First-principles data

When substitutional Lu on the Ti site ($\mathrm{Lu_{Ti}}$) (11-fold site) in Ti$_2$Sn intermetallic [P6$_3$/mmc] (4.17% Lu) is calculated with r2SCAN+SOC (remark: doubtful: the average over energy may be far from the value at the Fermi level itself, and can even change the other way), the DOS near E$_F$ (about ±0.4 eV) is 0.816 states/eV per atom.

We ran PBEsol on Sn substituting for Ga (8-fold site) in La2Pt4PdGa3 [C222] (1 in 9) and found that its DOS near E$_F$ (about ±0.4 eV) is 0.476 states/eV per atom.

We ran PBEsol on Rh substituting for Pt (next to 3 Pt and 3 Te) in mitrofanovite Pt3Te4 [R-3m] (8.33% Rh) and found that its DOS near E$_F$ (about ±0.4 eV) is 0.355 states/eV per atom.

We ran r2SCAN on Zr$_6$C$_2$O [Pnnm] and found that its DOS near E$_F$ (about ±0.4 eV) is 0.694 states/eV per atom.

We ran LDA on TaNb2WMo4 [P2/m] and found that its DOS near E$_F$ (about ±0.4 eV) is 0.545 states/eV per atom and its ΔE$_{mix}$ vs. P2/m TaNb$_3$Mo$_4$ and P2/m TaW$_3$Mo$_4$ is -10.41 meV/atom.

We ran r2SCAN+D3(BJ)+SOC on a neutral Al-site vacancy ($\mathrm{V_{Al}}$) (next to 4 Ag, 9 Al and 1 Sr) in SrAg$_5$Al$_7$ intermetallic [Cm] (26-atom cell) and found that its DOS near E$_F$ (about ±0.4 eV) is 0.287 states/eV per atom.

We ran HSE06 on a neutral Rh-site vacancy ($\mathrm{V_{Rh}}$) in Rh$_4$Ni intermetallic [I4/m] (30-atom cell) and found that its DOS near E$_F$ (about ±0.4 eV) is 1.031 states/eV per atom.

When a neutral Zn-site vacancy ($\mathrm{V_{Zn}}$) (5-fold site) in Sr$_3$YZn$_4$ intermetallic [P4/mmm] (32-atom cell) is calculated with HSE06, the DOS near E$_F$ (about ±0.4 eV) is 0.611 states/eV per atom.

We ran r2SCAN on Sb substituting for Ru in RuO2 [Pa-3] (1 in 8) and found that its DOS near E$_F$ (about ±0.4 eV) is 0.553 states/eV per atom.

When TiTaNb intermetallic [P3m1] is calculated with HISS, the DOS near E$_F$ (about ±0.4 eV) is 1.013 states/eV per atom.

When substitutional Mn on the Fe site ($\mathrm{Mn_{Fe}}$) in iron aluminum silicide (FeAl$_3$Si$_2$) [I4cm] (1 in 4) is calculated with HSE06, the DOS near E$_F$ (about ±0.4 eV) is 0.191 states/eV per atom.

When plutonium hydride (PuH$_3$) [P6$_3$/mmc] is calculated with GAM, the DOS near E$_F$ (about ±0.4 eV) is 1.155 states/eV per atom, the electron spin polarization in an energy window around E$_F$ is 99.84 % and the maximum local spin moment is 5.039 Bohr magnetons.

When a neutral native Zn interstitial ($\mathrm{Zn_{i}}$) in Mg$_3$Y$_3$Ir$_2$Zn intermetallic [P31m] (27-atom cell) is calculated with optB88-vdW, the DOS near E$_F$ (about ±0.4 eV) is 0.629 states/eV per atom.

When Fe$_4$Pt$_5$ intermetallic [I4/mmm] is calculated with PBEsol, the DOS near E$_F$ (about ±0.4 eV) is 0.987 states/eV per atom, the electron spin polarization in an energy window around E$_F$ is -42.21 % and the maximum local spin moment is 2.927 Bohr magnetons.

When substitutional As on the In site ($\mathrm{As_{In}}$) in titanium indium nitride (Ti$_2$InN) [P6$_3$/mmc] (25% As) is calculated with mBEEF, the DOS near E$_F$ (about ±0.4 eV) is 0.522 states/eV per atom.

We ran r2SCAN on Ba$_3$Mg$_2$Al$_7$ intermetallic [C2/m] and found that its DOS near E$_F$ (about ±0.4 eV) is 0.416 states/eV per atom.

When substitutional Ir on the Cu site ($\mathrm{Ir_{Cu}}$) in Cu$_3$AsS$_4$ [P$\bar{4}$3m] (1 in 12) is calculated with optB88-vdW, the DOS near E$_F$ (about ±0.4 eV) is 0.380 states/eV per atom.

When substitutional W on the Nb site ($\mathrm{W_{Nb}}$) (site 3 of 4) in Nb$_2$CN [P3m1] (25% W) is calculated with PBEsol, the DOS near E$_F$ (about ±0.4 eV) is 0.393 states/eV per atom.

We ran PBEsol on a neutral Ni-site vacancy ($\mathrm{V_{Ni}}$) in IrNiCu$_2$Al$_4$ intermetallic [Cmm2] (32-atom cell) and found that its DOS near E$_F$ (about ±0.4 eV) is 0.294 states/eV per atom.

We ran r2SCAN on MgScRhZn intermetallic [F$\bar{4}$3m] and found that its DOS near E$_F$ (about ±0.4 eV) is 0.574 states/eV per atom.

When lanthanum yttrium iridium oxide (La$_2$YIrO$_7$) [Ama2] is calculated with r2SCAN+rVV10, the DOS near E$_F$ (about ±0.4 eV) is 0.222 states/eV per atom, the electron spin polarization in an energy window around E$_F$ is -71.75 % and the maximum local spin moment is 0.972 Bohr magnetons.

When a neutral Co-site vacancy ($\mathrm{V_{Co}}$) (site 3 of 3) in Co$_7$Pd intermetallic [P$\bar{6}$m2] (24-atom cell) is calculated with r2SCAN, the DOS near E$_F$ (about ±0.4 eV) is 0.795 states/eV per atom, the electron spin polarization in an energy window around E$_F$ is -68.15 %, the net spin magnetic moment per cell is 38.14 Bohr magnetons and the maximum local spin moment is 2.021 Bohr magnetons.

We ran HSE03 on Au substituting for Zn (next to 4 Ca and 4 Sr) in SrCa3Zn2 [P4mm] (1 in 8) and found that its DOS near E$_F$ (about ±0.4 eV) is 0.747 states/eV per atom.

When a neutral Ti-site vacancy ($\mathrm{V_{Ti}}$) (site 4 of 5) in Ti$_{12}$AgZn$_3$ intermetallic [P4/mmm] (32-atom cell) is calculated with HSE06, the DOS near E$_F$ (about ±0.4 eV) is 0.924 states/eV per atom.